Computed values

With HSE06 hybrid DFT, we obtain for the cross-layer F_SeV_Se complex in suspended monolayer 2H-WSe2 (remark: such sites, shapes and spins missed their lab check) a total spin magnetisation (q = +1) of 0.0 μB, a nearest-neighbor F–W distance in charge state +1 of 2.18 Å, an atomic charge of F by Bader partitioning, total charge +1 of -0.73 e, a total spin magnetisation (q = 0) of 1 μB, a nearest-neighbor F–W distance in charge state 0 of 2.17 Å and an atomic charge of F by Bader partitioning, total charge 0 of -0.74 e.

With HSE06 hybrid DFT, we obtain for an O vacancy near the interface of a HfO2 and SiO2 bilayer on Si(001), HfO2 outermost (0.2 Å into the Si from interface 4, the lower (001) face of Si against SiO2, at a site bonded to 2 Si) (remark: one site in one model) a net spin magnetic moment in charge state -1 of 1 μB, a minimum Si–Si distance across the vacancy (q = -1) of 5.34 Å and a highest Hirshfeld atomic spin density, on Si, q = -1 of 0.53 μB.

Calculations on a near-interface Ge vacancy in SiO2/Si0.75Ge0.25(001) (Si0.75Ge0.25 pseudomorphic to Si) (2.1 Å into the Si0.75Ge0.25 from interface 1, at a site bonded to 1 Ge + 3 Si) with HSE06 hybrid DFT (remark: one site in one model) yield a net spin magnetic moment in charge state -1 of 1 μB, a minimum Si–Si distance across the vacancy (q = -1) of 2.56 Å and a highest Hirshfeld atomic spin density, on Si, q = -1 of 0.47 μB.

With HSE06 hybrid DFT, we obtain for an O vacancy with added S near the interface of amorphous HfO2 on amorphous InGaZnO4 (0.8 Å into the amorphous InGaZnO4 from interface 1) (remark: one site in one model) a net spin magnetic moment in charge state +1 of 1 μB, a shortest bond length of the S atom, to Zn, charge state +1 of 2.239 Å, an IAO partial charge on S (charge state +1) of -0.34 e and a highest Hirshfeld atomic spin density, on S, q = +1 of 0.55 μB.

Calculations on an O vacancy near the (1-100)-oriented 4H-SiC/SiO2 interface (3.2 Å into the amorphous SiO2 from interface 2, at a site bonded to 2 Si) with HSE06 hybrid DFT (remark: one site in one model) yield a net spin magnetic moment in charge state +1 of 1 μB, a minimum Si–Si distance across the vacancy (q = +1) of 3.61 Å and a highest Hirshfeld atomic spin density, on Si, q = +1 of 0.56 μB.

With HSE06 hybrid DFT, we obtain for H on S's site in free-standing monolayer 1T-SnS2 (remark: such sites, shapes and spins missed their lab check) a total spin magnetisation (q = -1) of 0.0 μB, a nearest-neighbor H–Sn distance in charge state -1 of 1.76 Å and an atomic charge of H by Bader partitioning, total charge -1 of -0.37 e.

With HSE06 hybrid DFT, we obtain for a Ga dangling bond (backed by three N) with Si in place of the Ga near the interface of Al2O3 on Al0.25Ga0.75N(0001) (0.8 Å into the Al0.25Ga0.75N from interface 1, the Ga face, (0001), of Al0.25Ga0.75N against Al2O3) (remark: one site in one model) a net spin magnetic moment in charge state 0 of 0.00 μB, a shortest bond length of the Si atom, to N, charge state 0 of 1.897 Å and an IAO partial charge on Si (charge state 0) of 0.73 e.

Calculations on Sn substitutional at the Se site of freestanding single-layer 2H-MoSe2 with HSE06 hybrid DFT (remark: such sites, shapes and spins missed their lab check) yield a total spin magnetisation (q = -1) of 1 μB, a nearest-neighbor Sn–Mo distance in charge state -1 of 2.89 Å, an atomic charge of Sn by Bader partitioning, total charge -1 of 0.33 e, a total spin magnetisation (q = -2) of 0.0 μB, a nearest-neighbor Sn–Mo distance in charge state -2 of 2.85 Å and an atomic charge of Sn by Bader partitioning, total charge -2 of 0.21 e.